According to r2SCAN, the (30-1) surface of Li3MgNiO2F3 in P2/m has an E_surf of 0.69 J m⁻².

At the HSE06 with spin-orbit coupling where it matters, over all directions level, orthorhombic ZnGeN2 in Pna21 shows a conduction-band effective mass of 0.23 mₑ.